Calculated properties

Calculations on N on O's site next to a vacancy of Al in rhombohedral LaAlO3 [R-3c] (charge +2, C1 symmetry, further mode above the host's phonon bands: the only one, largest on an O with 2 Al and 2 La as neighbours) with DFT-r2SCAN yield a harmonic wavenumber of 867 cm-1.
With DFT-PBEsol, we obtain for the band of the Mo-H stretch of MoH bonded to two N and O (one mode per cell) at the reacting site after the step O-Mo(NMe2)3* → O-MoH(NMe2)2* + MeN=CH2 (earlier: Mo(NMe2)4 binds at O-H and loses NMe2 as HNMe2) on SiO₂(101) (α-cristobalite, 4.9 single silanols/nm²) (A_cell = 1.6 nm²) (remark: such values missed their lab check in r2SCAN+rVV10; the product may have lower forms) a harmonic wavenumber of 1798 cm-1.
With DFT-PBEsol, we obtain for the band of the bend of OH bonded to two Hf (the highest in wavenumber of 6 such; one mode per cell) at the reacting site after the step O-H* + TaCl5 → O-TaCl4* + HCl on hydroxylated monoclinic HfO₂(1̄11) slab carrying 2.3 bridging and 2.3 terminal OH groups per square nanometer (A_cell = 1.3 nm²) (remark: such values missed their lab check in r2SCAN+rVV10; the product may have lower forms) a harmonic wavenumber of 1144 cm-1.
With r²SCAN+rVV10, we obtain for a gain peak (mostly the antisymmetric N-H stretch of weakly hydrogen-bonded NH2 bonded to Hf and Si) in the infrared difference spectrum (after less before, reacting groups only, field normal to the surface, 20 cm-1 line width) of the step N-H* + HfCl4 → N-HfCl3* + HCl on amorphous Si3N4 with 4.3 NH2 and 4.3 NH per nm² (1.2 nm² cell) (remark: such values missed their lab check in r2SCAN+rVV10; one small patch, and a learned potential made the glass; the product may have lower forms) a harmonic wavenumber of 3533 cm-1.